Computed values

PBE+D3 gives the (110) surface of orthorhombic CsSrCl$_{3}$ (cesium strontium chloride) (Cmcm, orthorhombic) (12.4 Å film) (remark: doubtful: it includes the strain energy of another functional's geometry) a γ$_{surf}$ of 0.40 J/m^2.

PET-OMAD-S+D3(BJ) (machine-learned potential) predicts that the (11-20) surface of rhombohedral Al$_{3}$As$_{3}$Ga$_{2}$P$_{2}$ (R3m, rhombohedral) (5.9 Å film) has a γ$_{surf}$ of 1.11 J/m^2.

DFT-PBE gives the (0001) surface of A-type Eu2O3 (P-3m1) (6.0 Å film) a γ$_{surf}$ of 0.63 J/m^2.

DFT-PBE predicts that the (001) surface of monoclinic Ge$_{5}$SiTa$_{3}$ (C2, monoclinic) (20.3 Å film) has a γ$_{surf}$ of 1.66 J/m^2.

WC predicts that the (100) surface of tetragonal intermetallic PtBi$_{2}$ (I4/mmm, tetragonal) (10.2 Å film) (remark: doubtful: it includes the strain energy of another functional's geometry) has a γ$_{surf}$ of 0.55 J/m^2.

DFT-PBE gives the (110) surface of VMn (Pm-3m) (15.9 Å film) (remark: doubtful: it includes the strain energy of another functional's geometry) a γ$_{surf}$ of 3.31 J/m^2.

DFT-PBEsol gives the (11-20) surface of ScInN2 (R-3m) (4.9 Å film) a γ$_{surf}$ of 2.36 J/m^2.

DFT-PBEsol gives the (001) surface of cubic Au (Fm-3m, cubic) (6.1 Å film) a γ$_{surf}$ of 1.20 J/m^2. When Au (Fm-3m) is measured, the mean surface energy is 1.39 J/m² (at melting point).

PET-MAD-S 1.6 (machine-learned potential) predicts that the (11-20) surface of rhombohedral AlBNP (R3m, rhombohedral) (7.9 Å film) has a γ$_{surf}$ of 1.55 J/m^2.

MACE-MPA-0 (machine-learned potential) predicts that the (10-10) surface of rhombohedral intermetallic NiAu (R-3m, rhombohedral) (6.5 Å film) has a γ$_{surf}$ of 0.99 J/m^2.

DFT-PBE predicts that the (001) surface of monoclinic intermetallic Ru$_{2}$Rh (C2/c, monoclinic) (10.6 Å film) (remark: doubtful: it includes the strain energy of another functional's geometry) has a γ$_{surf}$ of 2.42 J/m^2.

MS2 gives the (110) surface of CuSn4 (Ccce) (8.3 Å film) (remark: doubtful: it includes the strain energy of another functional's geometry) a γ$_{surf}$ of 0.57 J/m^2.

DFT-PBEsol predicts that the (100) surface of LaCo2B2 (I4/mmm) (3.6 Å film) has a γ$_{surf}$ of 2.43 J/m^2.

SevenNet-0 (machine-learned potential) predicts that the (11-20) surface of hexagonal TaPbSe$_{2}$ (tantalum lead selenide) (P-6m2, hexagonal) (6.8 Å film) has a γ$_{surf}$ of 0.54 J/m^2.

DFT-PBEsol predicts that the (111) surface of cubic In (Im-3m, cubic) (7.7 Å film) (remark: doubtful: it includes the strain energy of another functional's geometry) has a γ$_{surf}$ of 0.45 J/m^2. Experiment gives In (I4/mmm) a mean surface energy of 0.6 J/m².

PET-OMat-S (machine-learned potential) gives the (11-20) surface of hexagonal TiAs (titanium arsenide) (P6$_{3}$/mmc, hexagonal) (7.2 Å film) a γ$_{surf}$ of 1.26 J/m^2.

DFT-PBE predicts that the (010) surface of monoclinic GePt$_{2}$Si (P2$_{1}$/m, monoclinic) (5.5 Å film) has a γ$_{surf}$ of 1.23 J/m^2.

PET-OMat-S (machine-learned potential) gives the (001) surface of LaIrSi-type AsBaPt (6.8 Å film) a γ$_{surf}$ of 0.56 J/m^2.

DFT-PBE predicts that the (100) surface of orthorhombic ZnGeN2 (Pna21) (11.0 Å film) has a γ$_{surf}$ of 1.53 J/m^2.

PET-OMat-S (machine-learned potential) gives the (010) surface of AuCu3Sn4 (C2/m) (10.7 Å film) a γ$_{surf}$ of 0.74 J/m^2.

DFT-PBEsol predicts that the (11-20) surface of Al2CS (R-3m) (4.8 Å film) (remark: doubtful: it includes the strain energy of another functional's geometry) has a γ$_{surf}$ of 1.78 J/m^2.

MACE-MPA-0 (machine-learned potential) predicts that the (10-10) surface of wurtzite ZnO (P63mc) (11.4 Å film) has a γ$_{surf}$ of 0.89 J/m^2.

AM05 predicts that the (11-20) surface of trigonal Ga$_{3}$AlN$_{4}$ (gallium aluminum nitride) (P3m1, trigonal) (7.9 Å film) (remark: doubtful: it includes the strain energy of another functional's geometry) has a γ$_{surf}$ of 2.00 J/m^2.

DFT-PBE predicts that the (010) surface of orthorhombic AsGaInP (Pmc2$_{1}$, orthorhombic) (14.3 Å film) has a γ$_{surf}$ of 0.47 J/m^2.

DFT-PBEsol gives the (100) surface of orthorhombic Ga$_{3}$Al$_{2}$Sb$_{5}$ (gallium aluminum antimonide) (Imm2, orthorhombic) (6.5 Å film) a γ$_{surf}$ of 0.62 J/m^2.

SevenNet-l3i5 (machine-learned potential) gives the (010) surface of orthorhombic TiSi (titanium silicide) (Cmmm, orthorhombic) (6.3 Å film) a γ$_{surf}$ of 1.17 J/m^2.

DFT-PBEsol predicts that the (100) surface of monoclinic C$_{2}$GeSi$_{3}$ (C2, monoclinic) (5.0 Å film) has a γ$_{surf}$ of 1.38 J/m^2.

DFT-r2SCAN gives the (001) surface of cubic Ni (Fm-3m, cubic) (10.6 Å film) a γ$_{surf}$ of 2.56 J/m^2. When Ni (Fm-3m) is measured, the mean surface energy is 2.28 J/m² (solid-vapor surface).

MACE-MPA-0 (machine-learned potential) predicts that the (010) surface of alpha-GaHO$_{2}$ (Pnma, orthorhombic) (7.4 Å film) has a γ$_{surf}$ of 1.20 J/m^2.

DFT-PBE gives the (11-20) surface of rhombohedral InNPSc (R3m, rhombohedral) (5.6 Å film) (remark: doubtful: it includes the strain energy of another functional's geometry) a γ$_{surf}$ of 0.66 J/m^2.

DFT-PBEsol gives the (100) surface of Sr2HfRuO6 (I4/m) (8.4 Å film) a γ$_{surf}$ of 1.37 J/m^2.

PET-OMat-S (machine-learned potential) predicts that the (11-20) surface of rhombohedral Al$_{2}$NP (R3m, rhombohedral) (5.2 Å film) has a γ$_{surf}$ of 0.76 J/m^2.